First-principles data

crystal	case	method	remark	contrib. of named motion to band [%]
GaN(10-10), with one F on each top Ga and one H on each top N	band of the antisymmetric Ga-N stretch of NH bonded to three Ga (mixed with the skeletal bend at NH bonded to three Ga; skeletal bend at Ga bonded to F and three N; 11 modes per cell), simulation cell of 1.0 nm²	r2SCAN+rVV10	less sure, as it couples to atoms that were held	60
β-Si3N4(0001) with 6.0 NH2 and 6.0 NH per nm²	band of the skeletal bend at CH bonded to two C and Hf (the lower in wavenumber of 2 such; 2 modes per cell) at the reacting site after the step N-H* + HfCp(NMe2)3 → N-Hf(C5H5)(NMe2)2* + HNMe2, 1.5 nm² cell	r2SCAN+rVV10	the product may have lower forms	77
SiO2(101) (α-cristobalite, 4.9 NH2/nm²)	band of the wag of NH2 bonded to Hf and Si (the lower in wavenumber of 2 such; one mode per cell) at the reacting site after the step N-H* + HfCl4 → N-HfCl3* + HCl, simulation cell of 1.6 nm²	r2SCAN+rVV10	one of several forms of this termination; the product may have lower forms	72
OH-covered monoclinic HfO2(-111) (2.3 terminal OH nm⁻², 2.3 bridging OH nm⁻²)	band of the bend of OH bonded to Hf (one mode per cell) at the reacting site before the step O-H* + HfCl4 → O-HfCl3* + HCl, simulation cell of 1.3 nm²	r2SCAN+rVV10	-	78
AlN(10-10) with NH2 and H coadsorbed one per site on all first-layer Al and N atoms respectively	band of the scissor of CH2 bonded to C and N (mixed with the antisymmetric deformation of CH3 bonded to C; antisymmetric deformation of CH3 bonded to N; 3 modes per cell) at the reacting site after the step N-H* + Hf(NEtMe)4 → N-Hf(NEtMe)3* + HNEtMe, simulation cell of 0.9 nm²	r2SCAN+rVV10	noisy force constants; the product may have lower forms	39
Si(110) surface with all other sites capped by H	band of the bend of SiH bonded to three Si (mixed with the bend of SiH bonded to Ge and two Si; one mode per cell) at the reacting site before the step SiH2Cl2(g) → SiHCl2* + H* (at two bonded surface atoms (bare Ge and bare Ge)), simulation cell of 1.3 nm²	r2SCAN+rVV10	-	75
zincblende ZnS(110) surface with one H2S adsorbed per surface Zn atom and 1/3 of the molecules dissociated to SH + H	band of the bend of SH bonded to three Zn (mixed with the rock of SH2 bonded to Zn; bend of SH bonded to Zn; 5 modes per cell), simulation cell of 1.2 nm²	r2SCAN+rVV10	-	57
hydroxylated alpha-Al2O3 (0001) carrying 15.3 × 10¹⁴ bridging OH/cm²	band of the bend of OH bonded to two Al and Hf (the 3rd highest in wavenumber of 3 such; one mode per cell) at the reacting site after the step O-H* + O-HfCl3* → (O)2HfCl2* + HCl (earlier: HfCl4 binds at O-H and loses Cl as HCl), simulation cell of 1.4 nm²	r2SCAN+rVV10	the product may have lower forms	74
4H-SiC(0001) passivated with one OH group per surface silicon	band of the torsion of OH bonded to Si (mixed with the motion of the slab's own bonds; 7 modes per cell), simulation cell of 1.0 nm²	r2SCAN+rVV10	an idealized termination; less sure, as it couples to atoms that were held	63
fluorinated hexagonal La2O3(0001), with 15.0 F per nm²	band of the La-F stretch of F bonded to three La (one mode per cell), simulation cell of 1.2 nm²	r2SCAN+rVV10	one of several forms of this termination; less sure, as it couples to atoms that were held	20